Simulation summary

gas-phase insertion reaction of SiHCl with NbF5 giving Nb(SiHClF)F4 by ωB97X-D3(BJ) → Nb Hirshfeld charge (product) 0.95 e, Si Hirshfeld charge (product) 0.28 e